Calculated properties

Within r2SCAN+D3(BJ), TiSnPtS6 in R3 is found to have a CBM effective mass of 1.22 m0.
Within r²SCAN, CdMg2HgS3Se in Amm2, no. 38 is found to have a CBM effective mass of 0.19 m0.